At the r²SCAN level, ZnAlB in P3m1 shows a 3d-projected electron count per Zn site in the occupied bands of 10, a centroid of the occupied Zn 3d PDOS (E_F = 0) of -7.83 eV, a 3p-projected electron count per Al site in the occupied bands of 2.2, a centroid of the occupied Al 3p PDOS (E_F = 0) of -4.96 eV, a 2p-projected electron count per B site in the occupied bands of 2.7 and a centroid of the occupied B 2p PDOS (E_F = 0) of -5.12 eV. At the r²SCAN level, MgRuIrSb in F-43m shows a stiffness matrix element C11 of 301 GPa, a stiffness matrix element C12 of 130 GPa and a stiffness matrix element C44 of 97.7 GPa.